Computed values

UOIBr2 in #12 / r2SCAN+rVV10 / magnetic moment per atom: 0.00 Bohr magnetons per atom
VOBrCl in #5 / r2SCAN+U+rVV10 / magnetic moment per atom: 0.00 Bohr magnetons per atom
HfFe4Ag in #216 / r²SCAN / magnetic moment per atom: 1.51 Bohr magnetons per atom
Rb2PbPuBr8 in #10 / r2SCAN+rVV10 / magnetic moment per atom: 0.33 Bohr magnetons per atom
NiS2 in #58 / r²SCAN / magnetic moment per atom: 0.00 Bohr magnetons per atom
Ag4MgF7 in C2/m / r²SCAN / magnetic moment per atom: 0.08 Bohr magnetons per atom
fcc Co / r²SCAN / magnetic moment per atom: 1.84 Bohr magnetons per atom; vs experiment: saturation moment per atom 1.7 μB (fcc, bulk phase value)
RbCuICl6 in C2 / r2SCAN+rVV10 / magnetic moment per atom: 0.00 Bohr magnetons per atom
GdCrOSe2 in C2/m / r²SCAN / magnetic moment per atom: 0.00 Bohr magnetons per atom
NiPt3 in #44 / r²SCAN / magnetic moment per atom: 0.47 Bohr magnetons per atom
RbPuMo2O8 in #164 / r²SCAN / magnetic moment per atom: 0.42 Bohr magnetons per atom
V2Ir3Ga in #123 / r²SCAN / magnetic moment per atom: 0.00 Bohr magnetons per atom